Computed values

| formula | symmetry | functional | density ρ [g/cc] | decomposition energy (negative if stable) [meV atom⁻¹] | cohesive energy (E<sub>coh</sub>) [eV atom⁻¹] | DOS(E<sub>F</sub>) [per eV per atom] |
|---|---|---|---|---|---|---|
| Co<sub>2</sub>Si<sub>3</sub> | P-3m1 | r2SCAN | 5.81 | 60 | 5.06 | 0.32 |